First-principles data

Formula; Symmetry; Case; Functional; Remark; Result
amorphous Al2O3 film on amorphous InGaZnO4; -; "O atom (bonded to 3 Al at 1.76 to 1.86 Å; 3.8 Å from the defect's centre; 4.6 Å into the amorphous Al2O3 from the interface) at an O vacancy with added 2 F (charge 0; 2.3 Å into the amorphous Al2O3 from the interface) in a stack"; HSE06 ΔSCF; "atoms' shifts narrowly missed their lab check; one small model of the interface"; O 1s BE shift vs. the same atom without the defect -0.32 eV
zinc-blende Si0.5Ge0.5; -; S dopant on a Si site (S_Si), an ordered alloy, charge +1, spin 1/2, about Td symmetry, nucleus: Ge with 4 Si at 2.40 to 2.41 Å, 3.83 Å from the atom with the most spin, mean of 12 alike; r2SCAN on HSE06 geometries; -; net spin within the atom's Voronoi cell 0.009 electrons
sphalerite (zinc sulphide); -; diffusion of interstitial Mn, path: the lowest for long-range travel, charge +2; DFT (PBEsol); not checked against measurements; "Em 0.80 eV; volume of migration, defined as +∂Em/∂p 2.3 Å^3; ∂Em/∂ε_biax in the (001) plane, tensile strain positive -9 meV/%; min. dE_m/dε over orientations (uniaxial stress ∥ [110], tensile ε > 0) -14 meV/%; highest change in migration barrier per unit tensile strain over all orientations, uniaxial stress along [110] 5 meV/%"
wurtzite gallium nitride; P63mc, #186; O dopant on a N site adjacent to a Sc dopant on a Ga site (O_N–Sc_Ga), in its lowest form at each charge; HSE06 hybrid DFT; not checked against measurements; "Ω_rel for q = +1 with EF at the valence-band maximum 5.8 Å^3; relaxation volume at charge +1, Fermi level at the bottom of the conduction band 11.9 Å^3; biaxial strain coefficient of the formation energy ((001) plane, tensile strain positive) in charge state +1, Fermi energy at the valence-band maximum -172 meV/%; lowest slope of formation energy vs. tensile strain among defect orientations, uniaxial stress along [100], charge +1, Fermi level at the valence band maximum -64 meV/%; maximum strain derivative of the defect formation energy over orientations, uniaxial tension along [100], charge state +1, Fermi level at the VBM -48 meV/%"
Cu solute at the Σ11 (113)/[1-10] symmetrical tilt grain boundary of bcc Mo; -; substituting for Mo 1.1 Å from the boundary plane, one solute atom per 0.99 nm²; r2SCAN meta-GGA; this method missed its lab check; segregation energy relative to a substitutional site in bulk Mo (negative = favorable segregation) -0.71 eV
β-Si3N4(0001) with 6.0 OH/nm² and 6.0 NH/nm²; -; band of the N-H stretch of weakly hydrogen-bonded NH bonded to two Si (one mode per cell) at the reacting site after the step O-H* + HfCl4 → O-HfCl3* + HCl, 1.5 nm² cell; rev-vdW-DF2; "such values missed their lab check in r2SCAN+rVV10; the product may have lower forms"; harmonic frequency 3378 1/cm
bare 4H-SiC(11-20); -; C atom (bonded to 2 H, O and C) of intact adsorbed EtOH, coverage 0.93 per nm²; r2SCAN ΔSCF on r2SCAN+rVV10 geometries; "not checked against measurements; at best metastable, as a reacted form is lower; less sure, as electrons probably drifted into a level that the hole pulls down"; "C 1s core-electron binding-energy shift referenced to the C with 2 H, O and C neighbours in gas-phase EtOH -0.07 eV; final-state (screening) part of the C 1s shift (relative to C bonded to 2 H, O and C in gaseous EtOH) -1.75 eV"
(111) surface of iridium with 25% of its fcc hollows occupied by oxygen in a 2×2 superstructure; -; "F atom (bonded to Ta; F-Ta 1.85 Å; one of 2 alike) of intact adsorbed TaF5, coverage 0.98 per nm²"; RPBE ΔSCF on r2SCAN+rVV10 geometries; "not checked against measurements; a bond of the surface opens"; ΔEB(F 1s) + Φ(adsorbate-free surface), relative to the average over 5 F bonded to Ta in gaseous TaF5 -3.09 eV
P42/nmc-phase ZrO2 whose cation sites are 12.5% Sc and whose O sites are 3.12% vacant, the vacancies compensating the dopant; -; clamped to the polar phase's (111) plane at -2% biaxial strain, in its own lowest orientation, one quasi-random Zr28Sc4O62 cell; DFT-LDA; the same calculation in r2SCAN+rVV10 missed its lab check; energy relative to the antipolar Pbca film -51.6 meV per formula unit
interstitial H near the interface of Al2O3 on 4H-SiC(0001); -; 3.8 Å into the amorphous Al2O3 from interface 2, the C face, (000-1), of 4H-SiC against Al2O3, bonded to 2 O at charge +1, bonded to 1 O at charge -1; TASK; "one site in one model; includes a wider rearrangement of the stack; involves a charge that breaks a bond of the interface's own; the H stays a proton, with its electrons on the stack's own atoms; the same calculation in HSE06 missed its lab check"; trap energy ET − EV for the +1/-1 transition, with EV of 4H-SiC 0.38 eV
Si–H oxidation in SiH(SiH3)(OH)–H (Si model cluster) by HO2⁻(aq); -; 3 further explicit waters, etchant at 1 mol/L, multistep oxidation; ωB97M-V/SMD//B3LYP-D4; "this method missed its lab check; probably too high, as this functional overestimates saddles with a long O-O bond"; "electronic part (gas phase) of the Gibbs activation barrier at 25 °C 49.4 kJ mol⁻¹; solvation contribution to the Gibbs free energy of activation (implicit solvent, 25 °C) 10.3 kJ mol⁻¹; ZPE part of the Gibbs barrier (25 °C) -4.6 kJ mol⁻¹; thermal enthalpy part of the Gibbs energy barrier at 25 °C -1.8 kJ mol⁻¹; -TΔS term in the Gibbs free energy barrier at 25 °C 7.7 kJ mol⁻¹"
conversion of cyclo[CH(CH3)CH2N(CH3)2SiHO]* into SiHOCH(CH2N(CH3)2)(CH3)* on nickel(111); -; -; optB88-vdW//rev-vdW-DF2; "the same calculation in rev-vdW-DF2 missed its lab check; only an estimate, as no saddle converged"; forward activation barrier from the adsorbed reactant 0.37 eV